{"compound": "2H-MoS2", "space_group": "P63/mmc", "system": "vacancy of Mo, net spin 0 μB at charge 0 and 1 μB at charge -1", "method": "r²SCAN", "remark": "the spin is unsure; may be a broken-symmetry spin state; such barriers missed their lab check, and real ones can be far lower", "classical h⁺ capture barrier (CCD curve crossing, q_initial = -1) [eV]": 0.00, "Marcus-theory energy barrier to hole capture, initial charge -1 [eV]": 0.00}
{"compound": "O vacancy with 2 of its neighboring O swapped for 2 N, near the a-Al2O3/a-InGa3Zn2O8 interface", "system": "0.7 Å into the amorphous Al2O3 from interface 1", "method": "HSE", "remark": "one site in one model", "spin-only total magnetic moment of the supercell, charge state +4 [Bohr magnetons]": 2, "largest atomic Hirshfeld spin population, on N, charge state +4 [Bohr magnetons]": 0.91}
{"compound": "a-InZnO (In:Zn = 1:2)", "system": "O atom (neighbours Zn at 1.89 Å (which has 2 O), Zn at 1.99 Å (4 O), Zn at 2.06 Å (4 O), In at 2.11 Å (5 O); 2.77 Å from the defect) at an O vacancy holding one H (charge 0; as H on metal; the missing O was bonded to 1 In and 3 Zn; nearest metals Zn at 2.0 Å, Zn at 2.2 Å, Zn at 2.3 Å, In at 2.4 Å and Zn at 2.7 Å)", "method": "HSE06 on r²SCAN geometries", "remark": "not checked against measurements; a learned potential made the glass; it may ionize in a larger cell; this form is never the stable one in HSE06", "¹⁷O isotropic hyperfine coupling constant [MHz]": -70.5, "smallest-magnitude principal value of the ¹⁷O hyperfine tensor [MHz]": -55.8, "principal ¹⁷O HFCC (middle in magnitude) [MHz]": -56.3, "largest-magnitude principal value of the ¹⁷O hyperfine tensor [MHz]": -99.3}
{"compound": "Ge (Fd-3m) with B on 0.463% of the Ge sites (2.0×10²⁰ cm⁻³)", "system": "periodic array of neutral dopants, at the undoped r2SCAN lattice, no spin-orbit coupling, conduction band edge taken at L", "method": "LAK on r²SCAN geometries", "remark": "not checked against measurements", "Fermi velocity relative to that of the undoped band, corrected for supercell zone folding": 0.99, "unfolded spectral weight at the Fermi level [%]": 99, "site-projected band weight on B (Fermi surface) [%]": 0.5, "pre-doping band weight on the replaced atom at E_F [%]": 0.5}
{"compound": "cubic C", "space_group": "Fd-3m", "system": "in hydrostatic tension", "method": "r²SCAN", "three times the bulk modulus (3B) [GPa]": 1359}
{"compound": "SmAlO3 with the perovskite structure", "system": "stress-free, space group Pnma, pseudocubic axes a ≤ b ≤ c", "method": "PBEsol on r²SCAN+rVV10 geometries", "remark": "not checked against measurements", "average a-axis dynamical effective charge of samarium [e]": 3.96, "mean samarium dynamical effective charge along the b axis [e]": 4.22, "average c-axis Born charge of samarium [e]": 4.22, "average a-axis dynamical effective charge of aluminum [e]": 2.95, "mean aluminum dynamical effective charge along the b axis [e]": 2.91, "average c-axis Born charge of aluminum [e]": 2.91}
{"compound": "the reaction CH3NH* → CH3* + NH* on Si-terminated MnP-type RhSi(011) (axes b < a < c)", "method": "RPBE//rev-vdW-DF2", "remark": "not checked against measurements", "reaction energy with each species adsorbed separately [eV]": 0.60}
{"compound": "aqueous cleavage of the Al-N bond of Al(OH)2(H2O)-NHAl(OH)2(H2O) (a cluster model of AlN) by NH2OH (by its O)", "system": "3 further explicit waters, etchant at 1 mol/L, a path on which the metal first binds the new group", "method": "ωB97M-V/SMD//B3LYP-D4", "remark": "this method missed its lab check; the metal has fewer neighbors than in many solids, so may react far more easily than its film; the metal may hold too few waters; ωB97M-V's barriers on metals are below measured ones; forms with a further bridge, which can be much lower, were left out", "ΔG‡ at 25 °C (maximum rise in G from the reactants or any prior minimum) [kJ mol⁻¹]": 55.6, "per-bond log10 TST rate (rate in s⁻¹) for 1 M etchant at T = 25 °C": 3.0}